With PET-OMat-S (machine-learned potential), we obtain for MnCoGe (space group P6₃/mmc, no. 194) a V/N of 12.3 Å³ per atom.

With MVS, we obtain for a (10-10) slab of ScAgSe₂ (space group P-3m1, no. 164) (10.0 Å film) a VBM depth below vacuum of 5.83 eV.